crystal	method	Ge-Cl distance to the leaving ligand in the reactant [Å]	total Wiberg-Mayer bond order to the leaving ligand	relaxed force constant of the bond that breaks [N/m]	Bader charge on the leaving ligand in the reactant [e]	electronic dissociation energy to unrelaxed fragments [kJ/mol]
the gas-phase reaction GeCl3I → GeCl2I + Cl	PBE0-D3(BJ)	2.122	0.89	264	-0.50	360